r2SCAN+rVV10 predicts that Li2CdSe2 (R3m) has a Fröhlich energy-loss rate per hot electron of 1.863 eV/ps, a polar optical phonon (POP) emission time τem for hot electrons of 15.5 fs, a hot-carrier effective mass for electrons of 0.196 m_e, a Fröhlich cooling rate of a hot hole of 4.126 eV/ps, a hot-hole mean free time for polar phonon emission of 7.0 fs and an effective mass of hot holes of 1.086 m_e.

rev-vdW-DF2 predicts that AsP (Cmc2₁) has a mean atomic volume of 21 Å^3/atom.